Calculated properties

[revPBE] Ge (P63/mmc), (0001) surface, 17.4-Å-thick slab: computed band-gap energy = 0.00 eV
[DFT (LDA)] Ge2Ni3PdSi2 (Pm): electronic DOS in a window of about ±0.4 eV centered on the Fermi energy = 0.320 states/eV per atom